1. AgMg$_2$InS$_4$ in Cm: Boltzmann equation in r2SCAN+rVV10 proportion of κ$_L$ due to wave-like phonon tunnelling at 300 K (Boltzmann equation, r2SCAN) 8.99 %, κ$_{lat}$ anisotropy (most conductive over least conductive direction) at T = 300 K in r2SCAN with a dispersion correction 2.47, κ$_{lat}$ along the lowest-conductivity axis (T = 300 K, r2SCAN+rVV10) 0.95 W/mK, mean fractional phonon linewidth ⟨Γ/ω⟩ at T = 300 K from vdW-corrected r²SCAN 3.4 %, Tr(κ$_L$)/3 at 300 K from DFT (r2SCAN) and the Boltzmann transport equation 1.61 W/mK
2. LaMoN$_3$ in C2/c: r2SCAN mass density 5.63 g/cm^3, energy relative to competing phases -9 meV per atom, cohesive energy per atom 5.88 eV per atom
3. Zr$_2$GeSi$_3$ in Pmmn, elements: metals: r2SCAN minimum swap energy ΔE$_{swap}$ over pairs of unlike atoms -0.07 eV
4. zinc blende magnesium selenide in F$\bar{4}$3m: a fit to the RPA's screening (on r2SCAN's bands) range-separation parameter μ 1.13 Å⁻¹
5. Er2CTe in P63/mmc: HSE06 (remark: 4f levels left out) computed band gap 0.00 eV
6. HgCdTe2 in R3m: r2SCAN+rVV10 net magnetic moment μ 0.00 μB per atom
7. CaBi$_4$O$_9$ in P2/c: r2SCAN, without spin-orbit coupling, over all directions electron band mass 1.22 m_e
8. Cu$_4$GeO$_4$ in P4$_2$/n: derived from AMSET without the carriers' screening of phonons (r2SCAN's bands fitted to HSE06's, with spin-orbit coupling), and from the phonons' Boltzmann equation (r2SCAN) maximum p-type thermoelectric figure of merit at 600 K (κ$_L$ scaled from 300 K) 0.297